Simulation summary

r²SCAN run on Zr₃Pd₂Pt in P2₁/m finished: plasma frequency = 2.57 eV, rms electron group velocity at EF = 2.63 ×10⁵ m/s, ρ0 × λ = 21.5 ×10⁻¹⁶ Ω m², plasma frequency along the direction where it is lowest = 2.32 eV, highest plasma frequency ωp in any direction = 2.77 eV, ρλ product along the best axis = 19.2 ×10⁻¹⁶ Ω m²
r²SCAN run on Y₆GeAs₂S₃ in C2/m finished: density of electronic states at εF = 0.25 per eV per atom
r²SCAN run on Sc₄Ta₂In₃N₃ in C2/c finished: calculated Eg^SOC = 0.00 eV
r²SCAN run on Zn₄GaAl in Pmmm finished: Re εr at 633 nm wavelength = -25, imaginary part of the dielectric function at 633 nm = 17
r²SCAN run on VCrRuGa in F-43m finished: plasma frequency = 3.42 eV, rms electron group velocity at EF = 3.16 ×10⁵ m/s, ρ0 × λ = 14.9 ×10⁻¹⁶ Ω m², transport spin polarization Pt = -86 %
r²SCAN run on Y₄MgPd in F-43m finished: shortest Y–Pd bond length = 2.87 angstrom, distance between nearest magnesium atoms = 3.12 angstrom, shortest Y–Mg bond length = 3.36 angstrom
r²SCAN run on Sr₂Zn₄Ga in P2₁/m finished: interband imaginary permittivity ε″ at 0.5 eV = 81, interband imaginary permittivity ε″ at 0.75 eV = 66, interband imaginary permittivity ε″ at 1 eV = 44, interband imaginary permittivity ε″ at 1.25 eV = 31, interband imaginary permittivity ε″ at 1.5 eV = 22, interband imaginary permittivity ε″ at 2 eV = 18
r2SCAN+rVV10 run on CaLaAuTe₃ in Cmcm finished: average QTAIM atomic volume of Ca = 15.6 Å3, average QTAIM atomic volume of La = 22.6 Å3, average QTAIM atomic volume of Au = 26.5 Å3, average QTAIM atomic volume of Te = 40.0 Å3